First-principles data

Q: What does rev-vdW-DF2 give for Ti(HCl)(NH)Cl₂* → Ti(NH)Cl₂* + HCl* on N/Ti-terminated TiN(100) (remark: freeing the products takes more than this barrier; a reactant or product has no intact minimum)?
A: The Ti-Cl distance in the transition state (breaking bond) is 3.80 Å, the magnitude of the transition state's imaginary frequency (rigid slab) is 41 cm-1, the net Bader charge on the adsorbate in the transition state is -0.58 e and the zero-point correction to the forward barrier is 0.00 eV.

Q: What does rev-vdW-DF2 give for the reaction Ti(N(CH3)2)2Cl2* + Al* → Ti(N(CH3)2)2Cl* + AlCl* on Al-terminated γ-TiAl(110)?
A: The Ti-Cl distance in the transition state (breaking bond) is 3.01 Å, the Cl-Al distance in the transition state (forming bond) is 2.48 Å, the magnitude of the transition state's imaginary frequency (rigid slab) is 119 cm-1, the net Bader charge on the adsorbate in the transition state is -1.76 e and the zero-point correction to the forward barrier is -0.02 eV.

Q: What does rev-vdW-DF2 give for the reaction TiCl3* → TiCl2* + Cl* on Si-terminated C54-TiSi2(111) (remark: the saddle has no imaginary mode on a rigid slab; an earlier saddle may be higher; the saddle is mainly another motion than the bond's breaking)?
A: The Ti-Cl distance in the transition state (breaking bond) is 2.62 Å, the net Bader charge on the adsorbate in the transition state is -0.44 e and the zero-point correction to the forward barrier is -0.02 eV.